{"formula": "isolated slab with 6 metal-atom layers built from bulk antipolar Pbca ZrO₂ in the (100) orientation", "case": "indexed on a 10.1 × 5.3 × 5.1 Å cell, with 4 H2O taken up on each face per 27 Å² cell", "xc": "one-shot HSE06 on r2SCAN+rVV10 orbitals and geometries", "remark": "not checked against measurements", "ΔE vs. bulk m-phase (P21/c) and free H₂O at 0 K [meV per cation]": -121.0, "relative energy of the parent bulk polymorph, referenced to bulk monoclinic P21/c [meV per cation]": 54.5}
{"formula": "substrate-free HfO₂ film 8 cation layers thick, cut parallel to the (100) plane of the tetragonal P42/nmc crystal", "case": "indexed on a 3.6 × 3.6 × 5.2 Å cell, with 1 H2O taken up on each face per 37 Å² cell", "xc": "LDA on r2SCAN+rVV10 geometries", "remark": "not checked against measurements; it may have no barrier to the lower form; only metastable", "ΔE vs. bulk m-phase (P21/c) and free H₂O at 0 K [meV per cation]": 334.8}
{"formula": "Pbcn Hf₀.₅Zr₀.₅O₂ (111) slab in vacuum (5 cation layers)", "case": "indexed on a 4.9 × 5.7 × 5.2 Å cell, Hf and Zr in alternate planes, with 2 H2O taken up on each face per 48 Å² cell", "xc": "r2SCAN+rVV10", "remark": "not checked against measurements", "ΔE vs. bulk m-phase (P21/c) and free H₂O at 0 K [meV per cation]": 238.3, "relative energy of the parent bulk polymorph, referenced to bulk monoclinic P21/c [meV per cation]": 131.9}